MoPt₂Si₃ (space group Pmc2₁, #26), point defect V_Pt⁰ (5-fold site), 24-atom simulation cell, with respect to the elemental phases by PBEsol => formation enthalpy 2.6 eV
monoclinic hafnium dioxide, (010) face, d_slab = 10.4 Å by PBE => valence band maximum below the vacuum level 3.7 eV